First-principles data

[r2SCAN] cubic CaPt2In3 (space group Pn-3m): unscreened Drude plasma energy = 4.23 eV, first (lowest) plasmon energy = 12.06 eV, LSPR quality factor −ε′/ε″ (λ = 633 nm) = 1.1, fraction of incident sunlight absorbed by an opaque specimen = 29 %, T_vis of a 10 nm film = 41 %, average interband dielectric loss factor ε″ over the 800–2500 nm band = 55
[r2SCAN] tetragonal Y2IrCu3Ga4 (space group P-4m2): unscreened Drude plasma energy = 4.55 eV, lowest bare plasma energy over all polarisations = 3.07 eV, first (lowest) plasmon energy = 14.51 eV, LSPR quality factor −ε′/ε″ (λ = 633 nm) = 0.61, fraction of incident sunlight absorbed by an opaque specimen = 36 %, T_vis of a 10 nm film = 35 %
[r2SCAN] HfMnAs2 (space group P-3m1): unscreened Drude plasma energy = 3.32 eV, lowest bare plasma energy over all polarisations = 2.64 eV, first (lowest) plasmon energy = 18.60 eV, LSPR quality factor −ε′/ε″ (λ = 633 nm) = 0.07, fraction of incident sunlight absorbed by an opaque specimen = 46 %, T_vis of a 10 nm film = 31 %
[r2SCAN] orthorhombic Sr3Mg2In3 (space group Cmcm): unscreened Drude plasma energy = 2.92 eV, lowest bare plasma energy over all polarisations = 2.44 eV, first (lowest) plasmon energy = 10.52 eV, LSPR quality factor −ε′/ε″ (λ = 633 nm) = 0.50, fraction of incident sunlight absorbed by an opaque specimen = 41 %, T_vis of a 10 nm film = 35 %
[r2SCAN] cubic PdGaSb (space group F-43m): unscreened Drude plasma energy = 6.21 eV, first (lowest) plasmon energy = 14.00 eV, fraction of incident sunlight absorbed by an opaque specimen = 37 %, T_vis of a 10 nm film = 16 %, average interband dielectric loss factor ε″ over the 800–2500 nm band = 22
[r2SCAN] orthorhombic Zr3Ru4Al (space group Pmmm): unscreened Drude plasma energy = 4.35 eV, lowest bare plasma energy over all polarisations = 3.48 eV, first (lowest) plasmon energy = 14.79 eV, fraction of incident sunlight absorbed by an opaque specimen = 48 %, T_vis of a 10 nm film = 22 %, width of the photon-energy range with hyperbolic dispersion = 0.00 eV
[r2SCAN] orthorhombic Au2Zn (space group Immm): unscreened Drude plasma energy = 8.76 eV, lowest bare plasma energy over all polarisations = 8.55 eV, LSPR quality factor −ε′/ε″ (λ = 633 nm) = 2.0, fraction of incident sunlight absorbed by an opaque specimen = 19 %, T_vis of a 10 nm film = 38 %, width of the photon-energy range with hyperbolic dispersion = 0.00 eV
[r2SCAN] tetragonal MgGaSn (space group I4mm): unscreened Drude plasma energy = 9.70 eV, lowest bare plasma energy over all polarisations = 8.17 eV, first (lowest) plasmon energy = 13.13 eV, LSPR quality factor −ε′/ε″ (λ = 633 nm) = 1.3, fraction of incident sunlight absorbed by an opaque specimen = 15 %, T_vis of a 10 nm film = 10 %
[r2SCAN] orthorhombic Sc2ZrRh (space group Imm2): unscreened Drude plasma energy = 3.94 eV, lowest bare plasma energy over all polarisations = 3.14 eV, first (lowest) plasmon energy = 13.78 eV, LSPR quality factor −ε′/ε″ (λ = 633 nm) = 0.10, fraction of incident sunlight absorbed by an opaque specimen = 42 %, T_vis of a 10 nm film = 26 %
[r2SCAN] tetragonal Na4Pb (space group I4/m): unscreened Drude plasma energy = 2.37 eV, lowest bare plasma energy over all polarisations = 2.19 eV, first (lowest) plasmon energy = 7.96 eV, LSPR quality factor −ε′/ε″ (λ = 633 nm) = 0.24, fraction of incident sunlight absorbed by an opaque specimen = 46 %, T_vis of a 10 nm film = 32 %
[r2SCAN] dhcp La (space group P6_3/mmc): unscreened Drude plasma energy = 3.88 eV, lowest bare plasma energy over all polarisations = 3.65 eV, first (lowest) plasmon energy = 9.30 eV, LSPR quality factor −ε′/ε″ (λ = 633 nm) = 0.76, fraction of incident sunlight absorbed by an opaque specimen = 26 %, T_vis of a 10 nm film = 19 %
[r2SCAN] tetragonal Sr2ScMg3Sn4 (space group P-4m2): unscreened Drude plasma energy = 4.31 eV, lowest bare plasma energy over all polarisations = 0.89 eV, first (lowest) plasmon energy = 11.80 eV, fraction of incident sunlight absorbed by an opaque specimen = 49 %, T_vis of a 10 nm film = 26 %, width of the photon-energy range with hyperbolic dispersion = 0.83 eV
[r2SCAN] CaCu2Zn2 (space group I4/mmm): unscreened Drude plasma energy = 6.10 eV, lowest bare plasma energy over all polarisations = 4.72 eV, first (lowest) plasmon energy = 11.20 eV, LSPR quality factor −ε′/ε″ (λ = 633 nm) = 2.2, fraction of incident sunlight absorbed by an opaque specimen = 18 %, T_vis of a 10 nm film = 40 %
[r2SCAN] hexagonal Sc3Ru2In3 (space group P-62m): unscreened Drude plasma energy = 3.92 eV, first (lowest) plasmon energy = 12.46 eV, LSPR quality factor −ε′/ε″ (λ = 633 nm) = 0.37, fraction of incident sunlight absorbed by an opaque specimen = 36 %, T_vis of a 10 nm film = 29 %, width of the photon-energy range with hyperbolic dispersion = 0.00 eV
[r2SCAN] rhombohedral Sc2GeTe (space group R3m): unscreened Drude plasma energy = 1.83 eV, lowest bare plasma energy over all polarisations = 1.59 eV, first (lowest) plasmon energy = 16.29 eV, interband transition threshold = 0.58 eV, fraction of incident sunlight absorbed by an opaque specimen = 56 %, T_vis of a 10 nm film = 32 %
[r2SCAN] rhombohedral Hf2AgZn16 (space group R3m): unscreened Drude plasma energy = 4.08 eV, lowest bare plasma energy over all polarisations = 4.01 eV, first (lowest) plasmon energy = 13.10 eV, fraction of incident sunlight absorbed by an opaque specimen = 40 %, T_vis of a 10 nm film = 17 %, width of the photon-energy range with hyperbolic dispersion = 0.00 eV